Computed values

1. TlHf₂ZrS₆ (P6̄2m): r²SCAN magnetic moment 0.00 μB per atom
2. Ca₂MgO₂Br₂ (P3m1): r²SCAN+rVV10 magnetic moment 0.00 μB per atom
3. Rb₃Cd₂Br₂F₅ (I4/mmm): PBEsol magnetic moment 0.00 μB per atom
4. Ba₂PtHg (Fm3̄m): r²SCAN magnetic moment 0.00 μB per atom
5. Ra₂CaF₆ (P3̄): r²SCAN+rVV10 magnetic moment 0.00 μB per atom
6. Zn₂TeSe (R3m): r²SCAN+rVV10 magnetic moment 0.00 μB per atom
7. AcPt₂Ga₃ (Cmcm): r²SCAN magnetic moment 0.00 μB per atom
8. Ni2Pu3B2N3 (I4/mmm): r²SCAN magnetic moment 1.49 μB per atom
9. KNaS (Pnma): r²SCAN+rVV10 magnetic moment 0.00 μB per atom
10. NbS₂I₂ (P1̄): r²SCAN+rVV10 magnetic moment 0.00 μB per atom
11. ErZrRu₂ (P4/mmm): r²SCAN (remark: 4f moments left out) magnetic moment 0.00 μB per atom
12. Ni₆Sn₂Si (P6̄2m): r²SCAN magnetic moment 0.00 μB per atom